Calculations on a bilayer of α-In2Se3 (fourfold side down) in AbBcA BaAcB stacking (bottom-up stacking notation, uppercase anions) with optB86b-vdW (remark: not checked against measurements; rough, as the gap is nearly or fully closed; a layer's own planes slip at some shifts, so it may keep its form only by symmetry; sensitive to the choice of valence shells) yield an interlayer spacing between the facing atomic planes of 2.982 Å.
Calculations on a parallel bilayer of WSe2 in AbA BcB stacking (at -1% biaxial strain, sites lettered from the bottom, anions in capitals) with rev-vdW-DF2 (remark: not checked against measurements; sensitive to the choice of valence shells) yield an interlayer spacing between the facing atomic planes of 3.200 Å.
With optB86b-vdW, we obtain for bilayer SnSe<sub>2</sub> (antiparallel, AbC AcB stacking) (8 GPa out-of-plane compression, bottom-to-top site notation, anions capitalized) (remark: not checked against measurements; sensitive to the choice of valence shells) an interlayer spacing between the facing atomic planes of 2.266 Å.
With DFT-LDA, we obtain for a bilayer of WSSe (S-W-Se from the bottom) on WSSe (Se-W-S from the bottom) in AbA BaB stacking (bottom-up stacking notation, uppercase anions) (remark: not checked against measurements) an interlayer spacing between the facing atomic planes of 2.938 Å, an interlayer shear mode of rigid layers of 17.4 cm-1 and an interlayer breathing mode of rigid layers of 29.8 cm-1.
With rev-vdW-DF2, we obtain for a bilayer of WSSe (Se-W-S from the bottom) on MoSSe (Se-Mo-S from the bottom) in AbA BcB stacking (sites labeled bottom to top, uppercase for anions and lowercase for cations, strained to the same lattice parameter) (remark: not checked against measurements; sensitive to the choice of valence shells) an interlayer spacing between the facing atomic planes of 3.123 Å.
With r2SCAN+rVV10, we obtain for a 2-QL Ga<sub>2</sub>Se<sub>3</sub> film (α-In<sub>2</sub>Se<sub>3</sub> prototype) with AbBcA–BaCcB stacking and an octahedral–octahedral interface (bottom-up stacking notation, uppercase anions) (remark: not checked against measurements) an interlayer spacing between the facing atomic planes of 3.224 Å, an electrostatic potential step (vacuum above minus below) of 37.7 mV, an interlayer shear mode of rigid layers of 12.5 cm-1, an interlayer breathing mode of rigid layers of 22.5 cm-1, a mean electrostatic potential at the upper layer's atoms minus the lower's of 35.4 mV and an electron transfer from the lower layer to the upper of -0.90 ×10¹² cm⁻².
Calculations on an antiparallel bilayer of H-MoTe2 in AbA BaB stacking (bottom-up stacking notation, uppercase anions) with rev-vdW-DF2 (remark: not checked against measurements; sensitive to the choice of valence shells) yield an interlayer spacing between the facing atomic planes of 3.402 Å.
With DFT-LDA, we obtain for a bilayer of H-WSTe (S-W-Te from the bottom) on MoSe2 in AbA BcB stacking (sites lettered from the bottom, anions in capitals, strained to a common lattice) (remark: not checked against measurements) an interlayer spacing between the facing atomic planes of 2.896 Å, an electrostatic potential step (vacuum above minus below) of 1246.7 mV, an interlayer shear mode of rigid layers of 20.1 cm-1 and an interlayer breathing mode of rigid layers of 29.8 cm-1.
Calculations on parallel-stacked bilayer InSe in the AbbA BccB configuration (bottom-up stacking notation, uppercase anions) with DFT-LDA (remark: not checked against measurements) yield an interlayer spacing between the facing atomic planes of 2.875 Å, an electrostatic potential step (vacuum above minus below) of -14.1 mV, an interlayer shear mode of rigid layers of 14.2 cm-1, an interlayer breathing mode of rigid layers of 24.5 cm-1 and a mean electrostatic potential at the upper layer's atoms minus the lower's of -15.8 mV.
With rev-vdW-DF2, we obtain for an antiparallel bilayer of WS2 on MoS2 in AbA BaB stacking (sites lettered from the bottom, anions in capitals, strained to a common lattice) (remark: not checked against measurements; sensitive to the choice of valence shells) an interlayer spacing between the facing atomic planes of 3.053 Å.
With r2SCAN+rVV10, we obtain for a 0°-aligned WS<sub>2</sub>/WS<sub>2</sub> bilayer (bottom layer AbA, top layer BcB) (bottom-up stacking notation, uppercase anions) an interlayer spacing between the facing atomic planes of 3.137 Å, an electrostatic potential step (vacuum above minus below) of -53.1 mV, an interlayer shear mode of rigid layers of 16.5 cm-1 and an interlayer breathing mode of rigid layers of 28.8 cm-1.
With rev-vdW-DF2, we obtain for a parallel bilayer of HfS2 on H-MoTe2 in AbA BcA stacking (sites labeled bottom to top, uppercase for anions and lowercase for cations, strained to the same lattice parameter) (remark: not checked against measurements; rough, as the gap is nearly or fully closed; sensitive to the choice of valence shells) an interlayer spacing between the facing atomic planes of 3.160 Å.
Calculations on an antiparallel bilayer of MoS2 in AbA BaB stacking (bottom-up stacking notation, uppercase anions) with DFT-LDA (remark: not checked against measurements) yield an interlayer spacing between the facing atomic planes of 2.923 Å, an interlayer shear mode of rigid layers of 25.3 cm-1 and an interlayer breathing mode of rigid layers of 40.3 cm-1.
Calculations on a parallel bilayer of MoSe2 on WSe2 in AbA BcB stacking (sites lettered from the bottom, anions in capitals, strained to a common lattice) with rev-vdW-DF2 (remark: not checked against measurements; sensitive to the choice of valence shells) yield an interlayer spacing between the facing atomic planes of 3.167 Å.
With DFT-LDA, we obtain for a 0°-aligned MoSe<sub>2</sub>/MoSe<sub>2</sub> bilayer (bottom layer AbA, top layer BcB) (0.5 GPa out-of-plane compression, bottom-to-top site notation, anions capitalized) (remark: not checked against measurements) an interlayer spacing between the facing atomic planes of 2.979 Å, an electrostatic potential step (vacuum above minus below) of -77.4 mV, an interlayer shear mode of rigid layers of 21.8 cm-1, an interlayer breathing mode of rigid layers of 33.6 cm-1, a splitting of the top two valence bands at K of 87 meV and a mean electrostatic potential at the upper layer's atoms minus the lower's of -72.9 mV.
Calculations on parallel-stacked bilayer BN (Ab Bc registry) (8 GPa out-of-plane compression, bottom-to-top site notation, anions capitalized) with optB86b-vdW (remark: not checked against measurements; sensitive to the choice of valence shells) yield an interlayer spacing between the facing atomic planes of 2.889 Å.